Compound & Symmetry & Theory & Remark & Result \\
\hline
La2AgPtO6 & C2/m & HSE06 & - & high-frequency dielectric constant ε∞ 6.92; refractive index (RI) 2.63; birefringence δ 0.584; reflectance in the transparent region below the gap 0.202; αe 21.9 Å³ per formula unit \\
rhombohedral Bi3Mg2Sb3O14 & R-3m, #166 & r2SCAN & has imaginary modes & high-frequency dielectric constant ε∞ 4.76; refractive index (RI) 2.18; birefringence δ 0.006; reflectance in the transparent region below the gap 0.138; αe 37.2 Å³ per formula unit; max. polar LO freq. 748 cm^-1 \\